First-principles data

Compound & Symmetry & System & Functional & Remark & Result \\
\hline
GaPd$_{2}$Sc$_{2}$ & Immm & - & BEEF-vdW & - & density of states within about 0.2 eV of the Fermi level 0.709 states/eV per atom \\
TiZrSi$_{2}$Se$_{2}$ & P4mm & neutral Se self-interstitial (Se$_{\mathrm{i}}$), vs. pure elements, 48 atoms/cell & r²SCAN & doubtful & formation energy 5.16 eV \\
Bi$_{2}$RuSc$_{6}$ & P-62m & neutral vacant Sc site (VSc) (12-fold site), vs. pure elements, 27 atoms/cell & r²SCAN & - & formation energy 2.01 eV \\
GaBa & P6$_{3}$/mmc & (11-20) surface, 11.2 Å thick film & HSE06 & - & density of states within about 0.2 eV of the Fermi level 0.837 states/eV per atom \\
TiLu$_{2}$MgO$_{6}$ & R-3 & (11-20) surface, 8.1 Å thick film & HSE06 & - & calculated band gap 4.98 eV \\
NbCoNiAl & F-43m & - & PBEsol & - & density of states within about 0.4 eV of the Fermi level 0.914 states/eV per atom; spin polarisation near the Fermi level -17.55 %; largest spin moment on one atom 0.500 μB \\
Na$_{2}$KSbCl$_{6}$ & R3 & neutral K self-interstitial (K$_{\mathrm{i}}$), 30 atoms/cell & LDA & - & calculated widest gap near the Fermi level 2.600 eV; calculated gap between filled and empty levels 0.466 eV \\
VNbHf$_{2}$N$_{4}$ & Cm & - & r²SCAN & - & lattice constant a 10.29 Å; lattice constant b 3.122 Å; lattice constant c 5.527 Å; density 10.61 g/cm³; mean distance to the nearest neighbour 2.125 Å; β of the conventional cell 101.0 ° \\
Bi$_{2}$RbCsS$_{4}$ & C2 & (100) surface, 15.7 Å thick film & r²SCAN & - & surface energy 0.20 J/m² \\
Ir7Rh3 & C2/m & (010) surface, 7.6 Å film & r2SCAN+SOC & - & density of states within about 0.2 eV of the Fermi level 1.422 states/eV per atom \\
BaSrSi & F-43m & (110) surface, 5.5 Å film & r2SCAN+SOC & - & ionization energy 2.48 eV \\
AgNCO & P2$_{1}$/m & Se on the N site (SeN), site fraction 1/12 & optB88-vdW & - & net spin moment of the cell 1 μB; largest spin moment on one atom 0.260 μB \\
V8W5 & R-3m & - & optB88-vdW & - & density of states within about 0.4 eV of the Fermi level 0.960 states/eV per atom \\
AuCs$_{2}$H$_{5}$ & I4mm & (100) surface, 9.3 Å thick film & r²SCAN & - & calculated smallest direct gap 1.752 eV \\
GaSc$_{3}$O$_{6}$ & R-3 & Hf on the Sc site (HfSc), site fraction 1/12 & MACE-MPA-0 (machine-learned potential) & - & substitution energy -0.37 eV \\
Mo$_{3}$WNb & I4mm & (110) surface, 4.5 Å thick film & HSE06 & doubtful: it includes the strain energy of another functional's geometry & surface energy 3.16 J/m² \\
Nb$_{3}$TaC$_{2}$N$_{2}$ & P-6m2 & neutral vacant Nb site (VNb) (next to 3 C and 3 N), vs. pure elements, 32 atoms/cell & PBEsol & - & formation energy 3.82 eV \\
Rh$_{3}$TiHf$_{2}$ & P4/mmm & (101) surface, 8.8 Å thick film & MS0 & doubtful: it includes the strain energy of another functional's geometry & surface energy 2.28 J/m² \\
Co4PtNi4 & I4/mmm & - & r²SCAN & - & density of states within about 0.4 eV of the Fermi level 0.866 states/eV per atom; spin polarisation near the Fermi level -67.32 %; largest spin moment on one atom 2.023 μB \\
CrPd3Au2 & P2/m & - & optPBE-vdW & - & density of states within about 0.4 eV of the Fermi level 0.871 states/eV per atom; largest spin moment on one atom 3.178 μB \\
Sn$_{3}$GaMg$_{4}$ & P4/mmm & neutral vacant Sn site (VSn) (site 1 of 2), vs. pure elements, 32 atoms/cell & PBEsol & doubtful & formation energy 0.60 eV \\
HfBaAs$_{2}$ & P6$_{3}$/mmc & (11-20) surface, 10.0 Å thick film & HSE06 & - & ionization energy 3.39 eV \\
BeZnS2 & Pmn21 & - & PBEsol & - & volume 16.5 Å³ per atom \\
YGaAl2N4 & Pm & Zn substituting for Ga, 1 in 4 & LDA & doubtful: it includes the strain energy of another functional's geometry & substitution energy 2.23 eV \\
CoRh$_{2}$ & P-3m1 & - & mBEEF & - & density of states within about 0.2 eV of the Fermi level 1.149 states/eV per atom; spin polarisation near the Fermi level -18.61 %; largest spin moment on one atom 2.005 μB \\
Sb2Te3 & - & sheet & HSE06 & - & electron affinity 4.14 eV \\
CoFeMn$_{2}$ & R3m & (11-20) surface, 4.9 Å thick film & PBEsol & doubtful & mean distance to the nearest neighbour 2.324 Å; distance between the film's outermost nuclei 3.794 Å; shortest distance between two atoms 2.277 Å \\
InAgSr$_{3}$ & Cmcm & - & r²SCAN & - & density of states within about 0.2 eV of the Fermi level 0.817 states/eV per atom \\
Cr$_{2}$MnAg$_{2}$S$_{6}$ & C2/m & (110) surface, 10.1 Å thick film & HSE06 & - & surface energy 0.70 J/m² \\
Sn$_{4}$Pd$_{7}$NiHf$_{4}$ & P-43m & - & rev-vdW-DF2 & - & density of states within about 0.4 eV of the Fermi level 0.430 states/eV per atom \\
HfSr$_{6}$O$_{8}$ & Fm-3m & - & SCAN+rVV10 & doubtful: it includes the strain energy of another functional's geometry & formation energy -3.29 eV per atom \\
Ca2Pd6Sb3 & P-62m & - & r2SCAN+rVV10+SOC & doubtful: it includes the strain energy of another functional's geometry & formation energy -0.66 eV per atom \\